r²SCAN+rVV10 gives monoclinic K<sub>3</sub>GeSe<sub>3</sub> (space group C2/m) a V<sub>zz</sub>(Ge) of -4.12 ×10²¹ V/m², an EFG asymmetry parameter η at the Ge site of 0.06, a magnitude of the Ge quadrupole coupling constant of 19.5 MHz and a highest Ge NQR frequency of 3.25 MHz.
r²SCAN+rVV10 gives monoclinic C<sub>8</sub>H<sub>14</sub>N<sub>4</sub>NiO<sub>8</sub> (space group C2/c) a local magnetic moment on Ni of 1.67 μ_B.